Crystal; System; Method; Remark; min. d(N–Ti), adsorbate N to surface Ti [Å]
atomic N adsorbed on TiN(111), with a full layer of F in the places of the next N; coverage of 1.08 nm⁻²; rev-vdW-DF2; "an idealized termination; a bond of the surface opens"; 1.75